DFT results

1. Cd4SiGe3P4As4 (space group P1, #1): HSE06 hybrid DFT formation energy from the elements -0.17 eV atom⁻¹
2. UB12 (space group Fm-3m): rVV10 (remark: doubtful: it includes the strain energy of another functional's geometry) formation energy from the elements -0.27 eV atom⁻¹; vs measured: formation enthalpy -433.2 kJ/mol (298 K)
3. Ti4CuSi4 (space group C2/m): r2SCAN meta-GGA formation energy from the elements -0.72 eV atom⁻¹
4. Rb2TeBr3ClI2 (space group Cm, #8): r2SCAN meta-GGA formation energy from the elements -1.25 eV atom⁻¹
5. SrLaAgTe3 (space group P21/m, #11): WC (remark: doubtful: it includes the strain energy of another functional's geometry) formation energy from the elements -1.26 eV atom⁻¹
6. Y2Pd2Cu3 (space group C2/m, #12): rev-vdW-DF2 (remark: doubtful: it includes the strain energy of another functional's geometry) formation energy from the elements -0.53 eV atom⁻¹
7. Y2SiS (space group I41/amd): vdW-DF formation energy from the elements -1.58 eV atom⁻¹
8. K2HfH6 (space group P-62m, #189): DFT (PBEsol) formation energy from the elements -0.39 eV atom⁻¹